[r2SCAN on r2SCAN+rVV10 geometries] bare Ir(111), surface Ir atom (bonded to 9 Ir, and to Cl and Hf of the adsorbate; 0.1 Å above the adsorbate-free surface's top heavy atom) beside intact adsorbed HfCl4, coverage 0.98 per nm²: Bader charge of Ir (ground state) = -0.03 e, Bader charge of Ir (with the core hole, counting its charge) = -0.17 e